Relaxed structures from a DFT study of P on C's site at the Si core of the 90° Shockley partial in SiC (F-43m)

They can include metastable forms and reference structures, such as a clean host or a free molecule. Learned potentials proposed many of the starting structures, and made any amorphous part.

The defect in the dipole's cell (C287PSi288, charge +1), relaxed in r2SCAN:
576
Lattice="15.0888 -15.1411 0.0158 16.9147 15.1411 -0.0209 0 0 12.3218" pbc="T T T"
Si 17.452 -12.282 0.013
C 12.055 -10.421 0.012
Si 13.837 -9.783 0.01
C 8.441 -7.894 0.019
C 13.825 -7.885 0.008
Si 10.251 -7.284 0.021
Si 15.611 -7.256 0.006
C 10.286 -5.374 0.016
C 15.649 -5.363 0.006
C 20.928 -5.38 0.005
Si 22.701 -4.786 0.022
Si 6.584 -4.708 0.022
Si 12.109 -4.727 0.003
Si 17.439 -4.733 0.003
C 22.755 -2.901 0.023
C 27.843 -2.918 0.007
C 6.458 -2.807 0.032
C 12.254 -2.824 0.026
C 17.549 -2.844 0.002
Si 2.857 -2.193 0.013
Si 14.089 -2.193 0.019
C 2.605 -0.306 0.035
C 14.312 -0.308 0.004
Si 0.8 0.322 0.005
Si 6.012 0.388 0.034
C 16.285 2.215 -0.003
C 27.267 2.154 0.006
Si 18.086 2.844 -0.006
Si 29.043 2.823 -0.005
Si 12.83 2.906 -0.001
C 18.154 4.734 0
C 23.548 4.677 0.029
C 12.868 4.768 0.004
Si 25.351 5.316 0.007
Si 14.631 5.38 0.002
Si 19.949 5.352 0.005
C 9.339 7.243 -0.004
C 14.635 7.256 0.005
C 19.962 7.251 0.003
Si 11.103 7.853 0.019
Si 16.398 7.888 0
Si 21.748 7.88 0.008
C 11.08 9.714 0.047
C 16.359 9.774 -0.004
C 21.721 9.786 -0.003
Si 12.825 10.354 0.005
Si 18.12 10.408 -0.007
C 18.021 12.297 -0.015
Si 14.466 12.906 -0.017
Si 8.159 -2.056 0.137
Si 10.922 0.511 0.136
Si 23.545 2.75 0.066
Si 24.524 -2.325 0.17
C 25.057 -0.502 0.606
Si 8.813 0.534 1.18
C 26.59 -0.495 1.317
C 13.051 -12.938 1.548
C 14.738 -10.407 1.55
C 20.027 -10.361 1.532
Si 16.505 -9.771 1.548
C 16.492 -7.884 1.546
C 21.775 -7.88 1.537
Si 23.546 -7.292 1.549
Si 18.263 -7.25 1.544
C 18.295 -5.368 1.543
C 7.544 -5.301 1.549
Si 20.071 -4.752 1.545
Si 9.358 -4.674 1.518
Si 14.783 -4.732 1.549
C 20.155 -2.869 1.54
C 9.397 -2.735 1.482
Si 16.718 -2.202 1.545
Si 11.353 -2.138 1.532
C 22.176 -0.382 1.489
C 16.948 -0.316 1.528
Si 18.772 0.312 1.499
Si 30.169 0.309 1.512
C 3.253 2.232 1.536
C 13.651 2.223 1.539
C 18.965 2.2 1.528
C 8.451 2.336 1.469
Si 20.798 2.803 1.534
Si 4.973 2.914 1.521
Si 15.431 2.853 1.54
Si 10.204 2.959 1.525
C 15.496 4.738 1.542
C 20.847 4.709 1.543
C 26.245 4.66 1.541
C 10.221 4.802 1.538
Si 6.694 5.407 1.508
Si 11.991 5.386 1.544
Si 17.275 5.368 1.541
C 17.288 7.258 1.541
C 22.665 7.25 1.55
Si 13.747 7.874 1.547
Si 19.066 7.889 1.541
C 13.711 9.749 1.548
C 19.033 9.785 1.537
Si 15.458 10.394 1.537
Si 20.807 10.427 1.539
C 15.365 12.279 1.524
Si 17.1 12.93 1.525
C 16.881 14.821 1.52
Si 14.811 -12.297 1.552
Si 11.135 -9.819 1.557
C 11.138 -7.905 1.558
Si 12.935 -7.261 1.551
Si 7.541 -7.241 1.561
C 12.972 -5.355 1.55
C 23.542 -5.445 1.558
Si 25.291 -4.839 1.625
C 3.794 -2.816 1.565
C 14.906 -2.838 1.559
Si 21.929 -2.272 1.553
Si 26.964 -2.331 1.555
Si 5.555 -2.14 1.593
C 5.31 -0.252 1.623
C 11.76 -0.292 1.586
Si 3.46 0.349 1.571
Si 13.511 0.335 1.558
Si 26.269 2.72 1.553
Si 22.653 5.324 1.568
C 11.988 7.245 1.556
C 25.263 -2.996 1.714
C 24.385 2.105 1.657
Si 23.923 0.23 1.87
C 9.094 -0.27 2.897
Si 8.601 -2.097 3.047
C 29.275 -0.338 3.012
Si 21.347 0.268 3.019
Si 27.4 0.261 2.964
Si 7.574 2.959 3.017
C 7.577 4.808 3.042
C 15.711 -12.927 3.091
Si 17.458 -12.284 3.095
C 12.053 -10.429 3.092
C 17.393 -10.401 3.088
Si 13.835 -9.786 3.089
Si 19.147 -9.756 3.082
C 8.443 -7.886 3.097
C 13.826 -7.889 3.088
C 19.131 -7.886 3.083
Si 15.612 -7.258 3.086
Si 20.895 -7.271 3.079
Si 10.238 -7.24 3.087
C 15.651 -5.368 3.086
C 20.905 -5.415 3.084
C 10.259 -5.306 3.072
Si 22.671 -4.845 3.091
Si 12.085 -4.706 3.087
Si 17.439 -4.735 3.084
Si 6.644 -4.638 3.096
C 22.679 -3.019 3.089
C 27.845 -2.905 3.102
C 12.17 -2.805 3.095
C 17.548 -2.848 3.083
C 6.634 -2.665 3.094
Si 2.844 -2.197 3.095
Si 14.038 -2.188 3.092
Si 19.337 -2.223 3.078
C 2.611 -0.306 3.093
C 14.302 -0.306 3.109
C 19.554 -0.335 3.057
Si 0.812 0.323 3.074
Si 16.114 0.326 3.085
Si 10.869 0.355 3.093
C 11.017 2.241 3.059
C 16.289 2.213 3.077
C 21.661 2.157 3.096
C 27.243 2.16 3.066
C 5.82 2.357 3.068
Si 18.091 2.842 3.073
Si 29.032 2.812 3.063
Si 12.793 2.859 3.075
C 12.847 4.737 3.083
C 18.16 4.735 3.078
C 23.547 4.68 3.129
Si 25.352 5.322 3.087
Si 9.341 5.405 3.073
Si 14.619 5.364 3.081
Si 19.957 5.357 3.083
C 14.627 7.244 3.085
C 9.337 7.255 3.082
C 19.975 7.264 3.08
Si 11.106 7.849 3.102
Si 16.393 7.882 3.081
Si 21.768 7.903 3.086
C 11.089 9.699 3.129
C 16.355 9.768 3.077
C 21.757 9.83 3.076
Si 12.824 10.357 3.094
Si 18.116 10.405 3.075
C 18.012 12.294 3.068
Si 14.46 12.915 3.056
Si 6.002 0.508 3.218
Si 23.535 2.754 3.186
Si 24.36 -2.349 3.267
C 23.848 -0.514 3.731
Si 8.1 0.522 4.246
C 22.31 -0.502 4.404
C 26.733 -0.383 4.549
C 8.436 2.327 4.548
C 13.037 -12.943 4.624
Si 14.805 -12.303 4.629
C 14.735 -10.411 4.63
C 20.027 -10.36 4.631
Si 11.151 -9.787 4.63
Si 16.503 -9.775 4.628
C 11.142 -7.876 4.624
C 16.49 -7.888 4.626
C 21.776 -7.876 4.62
Si 12.938 -7.251 4.625
Si 18.261 -7.254 4.623
Si 23.546 -7.281 4.637
Si 7.542 -7.235 4.637
C 12.974 -5.352 4.621
C 18.291 -5.376 4.624
C 23.544 -5.428 4.644
C 7.548 -5.3 4.632
Si 20.065 -4.766 4.623
Si 9.364 -4.667 4.622
Si 14.781 -4.731 4.623
C 20.144 -2.893 4.62
C 3.796 -2.83 4.624
C 14.894 -2.841 4.623
C 9.406 -2.736 4.615
Si 21.913 -2.329 4.611
Si 26.958 -2.274 4.632
Si 11.303 -2.15 4.649
Si 16.71 -2.203 4.62
Si 5.559 -2.141 4.628
C 16.945 -0.318 4.619
Si 3.409 0.338 4.649
Si 13.445 0.344 4.645
Si 18.75 0.316 4.602
Si 30.148 0.306 4.572
C 3.25 2.231 4.623
C 13.639 2.223 4.619
C 18.952 2.206 4.616
Si 15.427 2.849 4.616
Si 20.779 2.819 4.621
Si 26.34 2.803 4.638
Si 4.973 2.914 4.621
Si 10.194 2.908 4.596
C 15.494 4.735 4.62
C 20.841 4.72 4.627
C 26.28 4.709 4.622
C 10.214 4.77 4.608
Si 22.647 5.339 4.649
Si 6.695 5.407 4.593
Si 11.984 5.373 4.625
Si 17.275 5.365 4.619
C 11.986 7.236 4.638
C 17.288 7.255 4.62
C 22.664 7.259 4.63
Si 13.746 7.867 4.627
Si 19.067 7.885 4.62
C 13.713 9.74 4.628
C 19.032 9.78 4.614
Si 15.457 10.395 4.616
Si 20.807 10.422 4.614
C 15.362 12.284 4.603
Si 17.098 12.931 4.603
C 16.882 14.823 4.586
Si 25.3 -4.827 4.683
C 25.278 -2.975 4.74
C 5.155 -0.279 4.684
C 11.581 -0.267 4.692
C 24.558 2.14 4.741
Si 24.989 0.257 4.954
C 7.822 -0.279 5.956
Si 21.52 0.259 6.047
Si 8.311 -2.133 6.056
C 19.642 -0.337 6.101
C 29.358 -0.342 6.127
Si 16.103 0.326 6.15
Si 27.566 0.26 6.082
C 21.693 2.158 6.137
C 5.872 2.26 6.145
Si 7.582 2.948 6.097
C 7.576 4.798 6.125
Si 9.343 5.392 6.146
C 18.02 12.297 6.145
Si 14.465 12.906 6.144
C 15.706 -12.927 6.171
Si 17.454 -12.283 6.173
C 12.056 -10.421 6.169
C 17.393 -10.397 6.169
Si 13.837 -9.782 6.17
Si 19.146 -9.741 6.163
C 8.444 -7.882 6.177
C 13.826 -7.885 6.166
C 19.137 -7.869 6.164
Si 15.612 -7.256 6.166
Si 20.906 -7.253 6.162
Si 10.243 -7.247 6.162
C 15.649 -5.365 6.164
C 20.929 -5.381 6.167
C 10.274 -5.329 6.15
Si 22.702 -4.786 6.183
Si 6.593 -4.695 6.168
Si 12.095 -4.717 6.16
Si 17.439 -4.734 6.162
C 22.756 -2.901 6.184
C 27.842 -2.918 6.169
C 6.516 -2.801 6.16
C 12.202 -2.823 6.159
C 17.55 -2.845 6.157
Si 2.857 -2.194 6.169
Si 14.047 -2.195 6.159
Si 19.348 -2.22 6.151
C 2.607 -0.307 6.194
C 14.301 -0.312 6.162
Si 0.802 0.322 6.166
Si 6.043 0.368 6.177
C 16.281 2.213 6.158
C 27.268 2.155 6.166
C 11.074 2.352 6.151
Si 18.084 2.844 6.154
Si 23.546 2.754 6.226
Si 29.043 2.823 6.154
Si 12.828 2.904 6.158
C 18.154 4.734 6.161
C 23.55 4.682 6.189
C 12.868 4.767 6.165
Si 25.352 5.326 6.165
Si 14.63 5.38 6.162
Si 19.95 5.354 6.165
C 9.339 7.244 6.157
C 14.635 7.255 6.166
C 19.965 7.253 6.163
Si 11.103 7.853 6.179
Si 16.398 7.888 6.16
Si 21.753 7.886 6.167
C 11.08 9.714 6.208
C 16.359 9.774 6.157
C 21.727 9.79 6.157
Si 12.825 10.354 6.166
Si 18.12 10.408 6.153
Si 24.525 -2.325 6.331
Si 10.92 0.51 6.291
C 25.058 -0.501 6.767
Si 8.814 0.54 7.302
C 26.59 -0.495 7.478
C 9.406 -2.73 7.559
C 22.175 -0.382 7.649
C 8.447 2.338 7.619
C 13.051 -12.938 7.708
Si 14.811 -12.297 7.712
C 14.738 -10.407 7.71
C 20.029 -10.366 7.692
Si 11.134 -9.818 7.708
Si 16.505 -9.771 7.709
C 11.137 -7.903 7.698
C 16.492 -7.885 7.706
C 21.775 -7.881 7.699
Si 12.935 -7.261 7.706
Si 23.546 -7.292 7.71
Si 7.543 -7.239 7.718
Si 18.263 -7.25 7.705
C 12.971 -5.355 7.705
C 18.295 -5.368 7.704
C 23.542 -5.446 7.719
C 7.547 -5.299 7.706
Si 20.071 -4.752 7.706
Si 9.36 -4.669 7.66
Si 14.783 -4.732 7.703
C 20.155 -2.869 7.699
C 3.803 -2.815 7.71
C 14.904 -2.838 7.696
Si 21.929 -2.272 7.714
Si 26.964 -2.331 7.716
Si 16.718 -2.202 7.694
Si 5.57 -2.142 7.708
Si 11.354 -2.139 7.677
C 11.761 -0.293 7.743
C 16.948 -0.316 7.683
Si 3.469 0.348 7.724
Si 13.512 0.335 7.715
Si 18.772 0.313 7.657
Si 30.169 0.309 7.673
C 3.257 2.231 7.695
C 13.65 2.223 7.7
C 18.966 2.201 7.688
Si 26.269 2.721 7.712
Si 20.799 2.804 7.693
Si 4.978 2.907 7.677
Si 15.431 2.853 7.7
Si 10.202 2.958 7.681
C 15.496 4.738 7.702
C 20.847 4.71 7.703
C 26.245 4.661 7.698
C 10.22 4.801 7.698
Si 22.654 5.325 7.728
Si 6.695 5.405 7.668
Si 11.99 5.385 7.704
Si 17.276 5.369 7.701
C 11.988 7.245 7.717
C 17.289 7.259 7.701
C 22.666 7.252 7.71
Si 13.746 7.874 7.707
Si 19.067 7.89 7.701
C 13.711 9.749 7.709
C 19.035 9.786 7.697
Si 15.459 10.395 7.697
Si 20.81 10.429 7.693
C 15.366 12.279 7.685
Si 17.101 12.93 7.684
C 16.882 14.82 7.68
Si 25.291 -4.839 7.786
C 5.327 -0.255 7.773
C 24.385 2.105 7.817
C 25.263 -2.996 7.876
Si 23.923 0.23 8.03
Si 8.467 -2.018 8.981
C 9.077 -0.24 9.033
Si 27.4 0.261 9.124
C 12.051 -10.428 9.249
C 17.393 -10.401 9.248
Si 13.835 -9.787 9.248
Si 19.147 -9.757 9.242
C 13.825 -7.889 9.246
C 19.131 -7.886 9.243
Si 10.246 -7.272 9.23
Si 15.611 -7.258 9.246
Si 20.895 -7.272 9.241
C 15.65 -5.366 9.244
C 20.904 -5.416 9.245
C 10.269 -5.343 9.212
Si 12.099 -4.715 9.247
Si 17.438 -4.734 9.243
Si 6.641 -4.65 9.245
C 22.678 -3.02 9.25
C 12.22 -2.806 9.232
C 17.545 -2.846 9.239
C 6.603 -2.664 9.227
Si 2.852 -2.196 9.248
Si 14.079 -2.186 9.233
Si 19.336 -2.222 9.237
C 2.616 -0.306 9.249
C 19.553 -0.334 9.216
C 29.275 -0.338 9.172
Si 0.815 0.323 9.232
Si 16.124 0.329 9.241
Si 21.346 0.268 9.179
Si 10.873 0.358 9.238
C 11.014 2.242 9.218
C 16.293 2.215 9.237
C 27.243 2.16 9.226
C 5.82 2.353 9.23
Si 18.094 2.843 9.233
Si 29.032 2.813 9.221
Si 12.794 2.861 9.234
Si 7.575 2.953 9.174
C 12.846 4.738 9.243
C 18.161 4.736 9.238
C 7.578 4.803 9.204
Si 25.351 5.314 9.246
Si 9.341 5.403 9.234
Si 14.62 5.365 9.242
Si 19.957 5.356 9.243
C 14.628 7.245 9.245
C 9.337 7.254 9.243
C 19.974 7.264 9.241
Si 16.394 7.882 9.241
Si 21.765 7.899 9.245
C 16.356 9.769 9.238
C 21.757 9.829 9.236
Si 18.118 10.406 9.234
C 18.017 12.295 9.226
Si 14.461 12.915 9.217
C 15.712 -12.926 9.251
Si 17.459 -12.284 9.254
C 8.441 -7.896 9.256
Si 22.671 -4.845 9.252
C 27.846 -2.905 9.263
C 14.317 -0.302 9.265
C 21.661 2.156 9.257
Si 23.534 2.751 9.346
C 23.545 4.676 9.289
Si 11.106 7.848 9.262
C 11.089 9.699 9.29
Si 12.825 10.357 9.255
Si 24.359 -2.349 9.428
Si 5.996 0.505 9.38
C 23.847 -0.515 9.892
Si 8.086 0.514 10.418
C 22.309 -0.502 10.565
C 26.733 -0.383 10.709
Si 30.148 0.306 10.732
C 8.433 2.318 10.714
C 16.884 14.823 10.746
C 13.036 -12.941 10.784
Si 14.805 -12.302 10.789
C 14.733 -10.411 10.79
C 20.027 -10.36 10.791
Si 11.152 -9.796 10.791
Si 16.502 -9.774 10.788
C 11.143 -7.886 10.785
C 16.489 -7.887 10.787
C 21.777 -7.878 10.781
Si 7.523 -7.275 10.799
Si 12.94 -7.258 10.786
Si 18.26 -7.254 10.783
Si 23.546 -7.282 10.798
C 12.978 -5.355 10.783
C 18.289 -5.375 10.784
C 23.544 -5.428 10.805
C 7.519 -5.344 10.795
Si 9.357 -4.904 10.789
Si 20.064 -4.766 10.783
Si 25.3 -4.827 10.844
Si 14.788 -4.73 10.785
C 20.141 -2.892 10.781
C 3.794 -2.831 10.783
C 14.904 -2.839 10.784
P 9.418 -2.709 10.798
Si 21.911 -2.329 10.772
Si 26.958 -2.274 10.793
Si 16.719 -2.201 10.781
Si 5.545 -2.13 10.791
Si 11.559 -2.076 10.811
C 16.95 -0.316 10.781
C 11.636 -0.221 10.844
Si 3.402 0.34 10.81
Si 18.752 0.316 10.763
Si 13.482 0.37 10.803
C 3.248 2.232 10.784
C 13.651 2.238 10.779
C 18.953 2.205 10.777
Si 20.777 2.816 10.782
Si 26.339 2.799 10.798
Si 4.971 2.917 10.782
Si 10.192 2.905 10.759
Si 15.436 2.857 10.776
C 15.497 4.74 10.781
C 20.837 4.715 10.788
C 26.279 4.704 10.783
C 10.213 4.767 10.769
Si 22.641 5.327 10.81
Si 6.696 5.404 10.754
Si 11.983 5.372 10.786
Si 17.277 5.368 10.78
C 11.985 7.236 10.798
C 22.651 7.243 10.792
C 17.288 7.257 10.781
Si 13.746 7.867 10.787
Si 19.066 7.886 10.781
C 13.714 9.74 10.788
C 19.032 9.78 10.775
Si 15.458 10.395 10.777
Si 20.806 10.421 10.775
C 15.364 12.284 10.763
Si 17.101 12.931 10.763
C 25.278 -2.976 10.9
C 5.15 -0.273 10.851
C 24.557 2.138 10.902
Si 24.989 0.255 11.115
C 7.781 -0.24 12.166
Si 21.519 0.258 12.209
Si 27.566 0.26 12.243
C 15.705 -12.927 12.332
C 17.392 -10.396 12.33
Si 19.145 -9.739 12.324
C 19.136 -7.867 12.324
Si 20.906 -7.252 12.322
Si 19.347 -2.22 12.314
C 19.641 -0.337 12.263
C 29.358 -0.341 12.288
Si 16.112 0.328 12.315
C 21.692 2.156 12.299
C 5.863 2.271 12.311
C 11.074 2.352 12.313
Si 7.582 2.941 12.265
C 7.576 4.793 12.288
Si 9.343 5.391 12.308
